DFT results

DFT-r2SCAN predicts that an O atom (bonded to 1 In, 1 Ga and 1 Zn; 3.64 Å from the defect) at interstitial H (charge +1; as a hydroxyl; nearest metals Zn at 2.3 Å, Ga at 2.5 Å, Zn at 2.6 Å, Ga at 2.7 Å and Zn at 3.4 Å) in glassy InGaZnO₄ (remark: such values missed their lab check; a learned potential made the glass) has a quadrupole coupling C_Q of ¹⁷O of 2.74 MHz and a field-gradient asymmetry η of 0.44.
r²SCAN on HSE06 geometries predicts that Zr on Si's site next to a vacancy of Si in alpha-quartz SiO2 (space group P3221) (charge -1, spin 1/2, about C1 symmetry, nucleus: O with 1 Si at 1.59 Å and 1 Zr at 2.10 Å, part of the defect, 2.66 Å from the atom with the most spin) (remark: in a test radical the isotropic part was over 25% off the all-electron value) has an isotropic ¹⁷O hyperfine coupling a of -9.71 MHz and an axial ¹⁷O hyperfine coupling b (A∥ = a + 2b) of -6.57 MHz.